Computed values

r2SCAN+U run on Sr15Ni16CrO48 (space group P1) (remark: the magnetic order is undecided) finished: largest atomic moment = 2.41 μB, magnetisation = 0.05 T, lead of parallel spins over the best other order = 0.0 meV per magnetic atom
r2SCAN run on orthorhombic CeIrCd2 (space group #63) (remark: the magnetic order is undecided) finished: largest atomic moment = 0.54 μB, magnetisation = 0.00 T, size of the spin polarisation at Fermi level = 0.00 %, lead of parallel spins over the best other order = -4 meV per magnetic atom
r2SCAN run on monoclinic Co4RuGa (space group #12) finished: largest atomic moment = 1.99 μB, magnetisation = 1.42 T, size of the spin polarisation at Fermi level = 62 %, lead of parallel spins over the best other order = 49 meV per magnetic atom
r2SCAN+rVV10 run on tetragonal Cs2AuBr5 (space group #123) finished: largest atomic moment = 0.07 μB, magnetisation = 0.01 T, size of the spin polarisation at Fermi level = 11 %